PET-OMat-S (machine-learned potential) predicts that rhombohedral Sc6InN7 (R-3m) ([11-20] axis strained uniaxially by +0.75%) has a strain energy of 0.706 meV atom⁻¹ and a σ (uniaxial, tension positive) of 2.539 GPa.
r²SCAN predicts that monoclinic Rb4Pd3Ni3S8 (C2) (ε_biax = +2% in the (001) plane) has a strain energy of 2.264 meV atom⁻¹ and an average in-plane stress (σxx + σyy)/2 (tensile > 0) of 0.742 GPa.
GGA-PBE gives rhombohedral ordered RuGe0.25Si0.75 (R3) (ε_biax = +1.5% in the (11-20) plane) a strain energy of 6.788 meV atom⁻¹ and an average in-plane stress (σxx + σyy)/2 (tensile > 0) of 5.345 GPa.
Tersoff (force field) gives orthorhombic ordered Si0.5Ge0.5 (Pmma) (-2.4% axial strain along [001] at fixed cross-section) a strain energy of 5.450 meV atom⁻¹ and a σ (uniaxial, tension positive) of -3.458 GPa.
GGA-PBEsol predicts that trigonal ordered Cd0.5Hg0.5Se0.5Te0.5 (P3m1) (under +2.25% shear between [0001] and [11-20]) has a strain energy of 0.490 meV atom⁻¹ and a τ of 0.230 GPa.
PET-MAD-S 1.6 (machine-learned potential) predicts that monoclinic ordered In0.5Al0.5As0.5Sb0.5 (Pm) ([100] axis strained uniaxially by +1.5%) has a strain energy of 1.329 meV atom⁻¹ and a σ (uniaxial, tension positive) of 1.007 GPa.
PBE+D3(BJ) predicts that Hf2ZrTiS8 (P2/m) (-3% biaxial strain in the (001) plane) has a strain energy of 21.63 meV atom⁻¹ and an average in-plane stress (σxx + σyy)/2 (tensile > 0) of -5.713 GPa.
MACE-MPA-0+D3(BJ) (machine-learned potential) predicts that YSc2InN4 (I-4m2) (+1% biaxial strain in the (001) plane) has a strain energy of 2.933 meV atom⁻¹ and an average in-plane stress (σxx + σyy)/2 (tensile > 0) of 3.717 GPa.
GGA-PBE gives zinc-blende CdTe (F-43m) (-4.5% uniaxial strain along [111], other dimensions held) a strain energy of 14.22 meV atom⁻¹ and a σ (uniaxial, tension positive) of -2.831 GPa.
GGA-PBEsol gives tetragonal Pb2SnSe2Te (I4mm) ([100] axis strained uniaxially by -1.5%) a strain energy of 1.124 meV atom⁻¹ and a σ (uniaxial, tension positive) of -0.795 GPa.
GGA-PBEsol gives trigonal ordered Mg0.25Cd0.5Zn0.25S (P3m1) ([11-20] axis strained uniaxially by -3.6%) a strain energy of 5.692 meV atom⁻¹ and a σ (uniaxial, tension positive) of -2.145 GPa.
CHGNet 0.3.0 (machine-learned potential) predicts that trigonal ordered Ga0.75Al0.25N (P3m1) (under +2.4% shear between [0001] and [1-100]) has a strain energy of 1.263 meV atom⁻¹ and a τ of 1.373 GPa.
PBE+D3(BJ) predicts that tetragonal silver iodide (ε_biax = -1.5% in the (001) plane) has a strain energy of 1.067 meV atom⁻¹ and an average in-plane stress (σxx + σyy)/2 (tensile > 0) of -0.364 GPa.
GFN1-xTB (tight binding) predicts that cubic ordered Sn0.375Si0.125Ge0.5 (P-43m) ((001) in-plane biaxial strain of +2.4%, no out-of-plane cell relaxation) has a strain energy of 13.65 meV atom⁻¹ and an average in-plane stress (σxx + σyy)/2 (tensile > 0) of 3.207 GPa.
GGA-PBEsol gives cubic ordered Al0.75Ga0.25Bi (P-43m) (ε_biax = +1% in the (001) plane) a strain energy of 1.040 meV atom⁻¹ and an average in-plane stress (σxx + σyy)/2 (tensile > 0) of 0.584 GPa.
PET-OMat-S (machine-learned potential) predicts that tetragonal ordered KTa0.5Nb0.5O3 (P4/mmm) ([001] axis strained uniaxially by -2.4%) has a strain energy of 9.350 meV atom⁻¹ and a σ (uniaxial, tension positive) of -9.790 GPa.
GGA-PBE predicts that GaAlO3 (P21) (+1.5% uniaxial strain along [100]) has a strain energy of 0.866 meV atom⁻¹ and a σ (uniaxial, tension positive) of 1.279 GPa.
PET-OMat-S (machine-learned potential) gives monoclinic CoCuAl5 (Cm) (ε_biax = -0.5% in the (010) plane) a strain energy of 0.339 meV atom⁻¹ and an average in-plane stress (σxx + σyy)/2 (tensile > 0) of -0.735 GPa.
PET-OMat-S (machine-learned potential) gives tetragonal Ca3Cu2FeO6 (P4/mmm) ((001) in-plane biaxial strain of +1.5%, no out-of-plane cell relaxation) a strain energy of 6.012 meV atom⁻¹ and an average in-plane stress (σxx + σyy)/2 (tensile > 0) of 5.172 GPa.
rigid-ion Morse (force field) gives cubic ordered Mg2Sn0.5Si0.5O4 (F-43m) (ε_biax = -0.8% in the (001) plane) a strain energy of 0.787 meV atom⁻¹ and an average in-plane stress (σxx + σyy)/2 (tensile > 0) of -1.500 GPa.
PET-OMat-S (machine-learned potential) predicts that monoclinic ordered Mg0.5Cd0.25Hg0.25Te (Cm) ((010) in-plane biaxial strain of +2%, no out-of-plane cell relaxation) has a strain energy of 6.563 meV atom⁻¹ and an average in-plane stress (σxx + σyy)/2 (tensile > 0) of 1.411 GPa.
rVV10 gives trigonal ordered Hf0.6Zr0.4S0.6Se1.4 (P3m1) (ε_biax = +0.75% in the (0001) plane) a strain energy of 1.227 meV atom⁻¹ and an average in-plane stress (σxx + σyy)/2 (tensile > 0) of 1.017 GPa.
PET-OMat-S (machine-learned potential) gives Ge3Si3N8 (Pm) (+2% biaxial strain in the (010) plane) a strain energy of 12.72 meV atom⁻¹ and an average in-plane stress (σxx + σyy)/2 (tensile > 0) of 8.592 GPa.
PET-OMAD-S+D3(BJ) (machine-learned potential) predicts that trigonal TiO2 (titanium dioxide) (P3121) (ε_biax = +1% in the (0001) plane) has a strain energy of 0.103 meV atom⁻¹ and an average in-plane stress (σxx + σyy)/2 (tensile > 0) of 0.112 GPa.